{"formula": "Hf2TiVO8", "sg": "Cm", "xc": "DFT-PBEsol", "largest atomic spin magnetic moment [μB]": 0.947}
{"formula": "rocksalt ZrN (110)", "sg": "Fm-3m, cubic", "case": "t_film = 8.1 Å", "xc": "DFT-PBEsol", "remark": "doubtful: it includes the strain energy of another functional's geometry", "surface energy per unit area [J m⁻²]": 2.90}